Calculated properties

[r2SCAN on HSE06 geometries] ZB GaAs, Si(As)–O(As) pair, charge -1, spin 1/2, about C1 symmetry, nucleus: Si with 4 Ga at 2.37 to 2.42 Å, part of the defect, 4.53 Å from the atom with the most spin (remark: this charge is never the stable one): site spin magnetisation (Voronoi-cell integration) = 0.009 electrons
[r2SCAN-D4//ωB97X-D3(BJ)] gas-phase dissociative ionization e⁻ + MoCl5(OSiMe3) → MoCl4(OSiMe3) + Cl⁺ + 2 e⁻ (remark: not checked against measurements): thermochemical threshold Eth(0 K) = 14.78 eV
[rev-vdW-DF2] Ni(CH2CHCH2) adsorbed on Ni-terminated δ-Ni2Si(100) (axes b < a < c) precovered with 8.6 SiCl per nm², 1.05 nm² of surface per periodic cell (remark: the layer rearranges into a lower form than its reference): Bader charge on the adsorbate (net) = 0.63 e, ΔWF on adsorption = -1.46 eV, ω_max of the adsorbate (harmonic) = 3119 cm⁻¹
[r²SCAN] polar orthorhombic (Pca21) Hf0.25Zr0.75O2 with La on 6.25% of the cation sites and compensating vacancies on 1.56% of the O sites, stress-free, one quasi-random Zr23Hf7La2O63 cell, single domain, axis 1 the long one and 3 along the polarization as counted from fluorite (remark: not checked against measurements): piezoelectric tensor element e33 = -1.45 C/m², piezoelectric tensor element e31 = -1.92 C/m², piezoelectric tensor element e32 = -1.86 C/m², piezoelectric tensor element e15 = -0.39 C/m², piezoelectric tensor element e24 = 0.62 C/m²
[harmonic transition-state theory on RPBE//rev-vdW-DF2] reaction Al(CH3)2Br* → Al(CH3)Br* + CH3* on Al-terminated D0₂₃-ZrAl3(110) (remark: no saddle, as the path falls straight to the products): log10(k1/s⁻¹), forward step, T = 200 °C = 13.0, log10(k1/s⁻¹), forward step, T = 300 °C = 13.1, log10(k1/s⁻¹), forward step, T = 400 °C = 13.1, log10(k_rev/s⁻¹) at 300 °C, per site at unit coverages = 10.2, log10 of the reaction probability per gas-surface collision at 300 °C = -0.2
[PBE0-D3(BJ)//ωB97X-D3(BJ)] the gas-phase insertion Ti(N(CH3)2)2Cl2 + SiF2 → Ti(N(CH3)2)2(SiClF2)Cl (remark: the same calculation in ωB97M-V missed its lab check on transition metals' reaction enthalpies): 298 K reaction enthalpy = -90.4 kJ/mol
[r²SCAN] sapphire (Al2O3), point defect Be(Al), charge +2, C3 symmetry, local vibrational mode: the only one, 2-fold degenerate (remark: the ground state's spin is unsure; may lie within the host's longitudinal optical band): mode kinetic energy fraction on the defect Be = 0.60, highest single-atom kinetic energy fraction of the mode among 3 O neighbors at 1.58 Å from the defect Be atom = 0.08, fraction of the mode's kinetic energy on an O atom 1.58 Å from the defect's Be (2nd largest fraction among 3 such atoms) = 0.08, fractional contribution to the mode's kinetic energy from the 3rd largest contributor of 3 oxygen atoms 1.58 Å from the defect's beryllium = 0.08
[r2SCAN+rVV10] rock salt AlN with Mg on 25% of the cation sites and Sn on 25% of the cation sites, stress-free, one quasi-random Al24Mg12Sn12N48 cell (remark: this method missed its lab check): total energy difference with respect to the wurtzite phase = 231.5 meV per formula unit
[LAK on r2SCAN geometries] a-GaZnO (Ga:Zn = 1:1), O atom (bonded to 1 Ga and 3 Zn; 3.31 Å from the defect) at an O vacancy with one H 2.8 Å away (charge -1; as H on metal; the missing O was bonded to 2 Ga and 1 Zn; the metals nearest to the vacant site are Ga at 1.5 Å, Zn at 1.9 Å, Ga at 2.1 Å, Zn at 3.3 Å and Ga at 3.4 Å) (remark: such values missed their lab check; a learned potential made the glass; metals trap two of the electrons): oxygen-17 quadrupolar coupling C_Q = -3.08 MHz
[LAK on r2SCAN geometries] amorphous phase of In-Ga-Zn-O with 2:1:1 cation stoichiometry, Zn atom (bonded to 3 O; 3.90 Å from the defect) at an O vacancy holding one H (charge -1; as H on metal; the missing O was bonded to 1 In, 1 Ga and 1 Zn; nearest metals Ga at 1.5 Å, In at 1.9 Å, Zn at 2.4 Å, Ga at 3.4 Å and Ga at 3.6 Å) (remark: such values missed their lab check; a learned potential made the glass; it may ionize in a larger cell; metals trap two of the electrons, and in HSE06 such forms are almost never as stable as charge +1): electric quadrupole interaction constant C_Q(⁶⁷Zn) = 52.3 MHz
[r2SCAN + a Boltzmann size-effect model] Lu2Ni2In (Cmmm, #65), (011) top surface, current along [100], single crystal, fully diffuse surfaces, setting with a < b (remark: not checked against measurements; its bulk resistivity comes from a calculation that missed its lab check): electrical resistivity at T = 295 K for a square cross-section interconnect line with 5 nm width = 19.4 μΩ cm, electrical resistivity at T = 295 K for a square cross-section interconnect line with 10 nm width = 14.7 μΩ cm, electrical resistivity at T = 295 K for a square cross-section interconnect line with 20 nm width = 12.4 μΩ cm
[RPBE + harmonic transition-state theory on rescaled rev-vdW-DF2 geometries and vibrations] nitrogen ingress at the stepped (211) face of iridium, 9.6 nitrogen adatoms per square nanometer (7 per cell), all left on the surface but the most weakly bound, which moves from its best surface site to its best buried site no deeper than 2.15 Å (remark: not checked against measurements; metastable, as a structure with two adatoms bonded lies lower): log₁₀(k/s⁻¹) at 200 °C = -4.1, log₁₀(k/s⁻¹) at 300 °C = -1.1, log₁₀(k/s⁻¹) at 400 °C = 1.0
[LAK on r2SCAN geometries] cubic SrTiO3 (Pm-3m) with H on 2.08% of the O sites (1.0×10²¹ cm⁻³), periodic array of neutral dopants, at the undoped r2SCAN lattice, no spin-orbit coupling (remark: not checked against measurements): ratio of free-electron concentration to dopant concentration = 1
[HISS] Si DB (back-bond neighbors: 1 Ge, 1 O, 1 Si) near the SiO2/strained Si0.5Ge0.5(001) interface (in-plane lattice constant of Si), 0.7 Å into the Si0.5Ge0.5 from interface 2, total charge 0, reaction: Si-H → H in one of that atom's back bonds (remark: one path at one site in one model; the same calculation in HSE06 missed its lab check): forward energy barrier = 2.16 eV, reverse barrier = 0.11 eV, reaction energy = 2.06 eV
[HISS] zinc-blende CdTe (F-43m), F on Te's site, net spin 1 μB at charge 0 and 0 μB at charge -1 (remark: one charge is never the lowest (negative U); it has rearranged away from the named sites; such values missed their lab check): E(q = 0, Req of q = -1) − E(q = 0, Req of q = 0) = 0.64 eV, E(q = -1, Req of q = 0) − E(q = -1, Req of q = -1) = 0.96 eV
[optB88-vdW//rev-vdW-DF2] BH3* → BH2* + H* on acac-precovered Mo(321) (1.8 acac/nm²), 1.67 nm² cell, acac: acetylacetonate (remark: the same calculation in rev-vdW-DF2 missed its lab check on clean surfaces' barriers; the layer has a lower arrangement that the search missed): forward barrier Ea,fwd, referenced to the adsorbed reactant = 0.06 eV, reverse activation energy relative to the separately adsorbed products = 0.60 eV